Calculations on NaGaAs (C2/m) (+2.25% shear strain between [001] and [010]) with DFT-PBEsol yield an energy relative to the unstrained cell of 0.410 meV/atom and a shear stress of 0.258 GPa.
Calculations on tetragonal ScPtPd₂ (No. 123) (external pressure of 10 GPa) with DFT-PBEsol (remark: without LO-TO splitting) yield a highest zone-center phonon of 248 cm⁻¹.